Calculated properties

Compound & Space group & Case & Theory & Remark & Result \\
\hline
Cu$_2$SiTe$_3$ & Imm2, #44 & (100) slab, 6.3 Å thick film & DFT (PBEsol) & - & density of states within about 0.2 eV of the Fermi level 0.841 states/eV per atom \\
ordered Ba$_{0.5}$Sr$_{0.5}$ZnO$_2$ & Amm2, #38 & - & DD-r2SCANH & - & computed band gap 4.91 eV \\
Cd$_2$BeMgTe$_4$ & Cm, #8 & (010) slab, 11.0 Å thick film & r2SCAN+rVV10 & - & computed band gap 2.27 eV \\
Sc$_4$CS$_3$ & Cmmm, #65 & - & revTPSS & doubtful: it includes the strain energy of another functional's geometry & energy of formation -1.76 eV/atom \\
YCu3P2 & P-3m1 & (11-20) surface, 7.9 Å film & r2SCAN meta-GGA & - & mean distance to the nearest neighbour 2.402 Å; distance between the film's outermost nuclei 6.226 Å; shortest distance between two atoms 2.286 Å \\
Al$_5$Cr & C2/c, #15 & molybdenum substitutional on chromium, site fraction 1/6 & r2SCAN meta-GGA & doubtful: it includes the strain energy of another functional's geometry & substitution energy -1.15 eV \\
Y2Au2Bi & P4/mbm & - & SevenNet-l3i5 (machine-learned potential) & - & volume 24.9 Å³/atom \\
WTaS$_3$Te & Cm, #8 & ultrathin sheet, 2-layer slab & optB88-vdW & - & cleavage energy 0.47 J/m2 \\
Co$_6$FeP$_4$ & P-6m2, #187 & neutral cobalt-site vacancy (4-fold site), 33 atoms per supercell & DFT (PBEsol) & not the ground state & mean outward shift of the defect site's first shell of neighbours -0.040 Å; largest shift of a host atom 0.484 Å \\
ordered Cd$_{0.2}$Hg$_{0.8}$Te & Cm, #8 & - & optB86b-vdW & - & computed gap between filled and empty levels 0.000 eV \\
CdTl$_2$Se$_2$ & Pbam, #55 & - & r2SCAN meta-GGA & - & volume 30.8 Å³/atom \\
AuSrSbTe$_3$ & P2$_1$/m, #11 & (010) slab, 11.0 Å thick film & rSCAN & doubtful: it includes the strain energy of another functional's geometry & surface energy 0.35 J/m2 \\
Ti$_4$O$_5$ & I4/m, #87 & cadmium substitutional on titanium, 25% Cd doping & r2SCAN+rVV10 & - & density of states within about 0.4 eV of the Fermi level 0.341 states/eV per atom \\
InPd$_7$ & I4/mmm, #139 & (100) slab, 9.8 Å thick film & SG4 & - & density of states within about 0.2 eV of the Fermi level 1.352 states/eV per atom \\
Ag$_3$RbTe$_2$ & P-3m1, #164 & neutral tellurium-on-silver antisite, 36 atoms per supercell & vdW-DF2 & doubtful & net spin moment of the cell 0.449 μB; largest spin moment on one atom 0.074 μB \\
YHBrI & P-3m1 & sheet, 1 layer & HISS+SOC & - & computed band gap 4.41 eV \\
In$_3$CuAg$_3$ & P6$_3$/mmc, #194 & (10-10) slab, 14.4 Å thick film & rev-vdW-DF2 & - & density of states within about 0.2 eV of the Fermi level 0.364 states/eV per atom \\
GaPd$_2$Sr & P6$_3$/mmc, #194 & (10-10) slab, 3.8 Å thick film & r2SCAN+SOC & - & work function 2.93 eV \\
ordered LiHf$_{0.5}$Ti$_{0.5}$RhPb & P-4m2, #115 & - & LAK & - & onset of strong absorption (10 per μm) 1.552 eV; reflectance at 589 nm 54.33 %; refractive index at 589 nm 5.065; extinction coefficient at 589 nm 2.752; refractive index at 193 nm 1.175; extinction coefficient at 193 nm 2.269 \\
NiFe$_2$B & Pnma, #62 & (100) slab, 7.9 Å thick film & DFT (PBEsol) & - & density of states within about 0.2 eV of the Fermi level 0.879 states/eV per atom; spin polarisation near the Fermi level -40.05 %; largest spin moment on one atom 2.481 μB \\
Ba2IrCuO6 & I4/m & - & GAM & not the ground state & density of states within about 0.4 eV of the Fermi level 0.535 states/eV per atom; spin polarisation near the Fermi level 25.43 %; largest spin moment on one atom 1.311 μB \\
ordered Ga$_{0.25}$Al$_{0.75}$P$_{0.5}$As$_{0.5}$ & Amm2, #38 & neutral arsenic-site vacancy, supercell size: 32 atoms, reference: pure elements & HSE06 hybrid DFT & doubtful: it includes the strain energy of another functional's geometry & defect formation energy 4.30 eV \\
In2GaP2As & P-3m1 & - & DFT (PBEsol) & - & lowest optical phonon at the zone centre (negative if imaginary) 67.65 cm⁻¹ \\
double perovskite NbLuSr$_2$O$_6$ & - & - & r2SCAN+D3(BJ) & - & energy of formation -3.45 eV/atom \\
H2VSeO5 & P-1 & - & HSE06+D3(BJ) & - & computed gap between filled and empty levels 3.304 eV; largest spin moment on one atom 0.817 μB \\
AgPd$_2$Y$_4$ & R-3m, #166 & (10-11) slab, 12.6 Å thick film & DFT (PBEsol) & - & computed band gap 0.00 eV \\
Al$_2$Mg$_6$Sr & P4/mmm, #123 & neutral magnesium-site vacancy (site 1 of 3), 72 atoms per supercell & r2SCAN meta-GGA & - & density of states within about 0.4 eV of the Fermi level 0.419 states/eV per atom \\
Sn$_2$Au$_2$Pd & C2/c, #15 & (001) slab, 6.6 Å thick film & r2SCAN meta-GGA & - & mean distance to the nearest neighbour 2.707 Å; distance between the film's outermost nuclei 5.871 Å; shortest distance between two atoms 2.687 Å \\
ordered Zr$_{0.5}$Ti$_{0.5}$Se$_2$ & P2/m, #10 & - & r2SCAN+D3(BJ) & - & density of states within about 0.4 eV of the Fermi level 0.186 states/eV per atom \\
Ti2FeIr & P4/mmm & - & DFT (PBEsol) & - & volume 13.6 Å³/atom \\
ordered Sn$_{0.25}$Ge$_{0.75}$ & R-3, #148 & - & BLYP & - & density of states within about 0.2 eV of the Fermi level 0.226 states/eV per atom \\
Co$_5$Fe & P4/mmm, #123 & (110) slab, 10.4 Å thick film & DFT (PBEsol) & - & density of states within about 0.2 eV of the Fermi level 1.156 states/eV per atom; spin polarisation near the Fermi level -65.81 %; largest spin moment on one atom 2.899 μB \\